First-principles data

Calculations on SnCr3 (Pm-3n) (on the lattice of Cr3Al) with WC yield a N(E) within ~0.2 eV of EF of 0.801 states/eV per atom and a largest on-site spin moment of 0.000 μB. Calculations on Hf4CO (Cmmm) with r²SCAN yield an E_form of -1.30 eV per atom.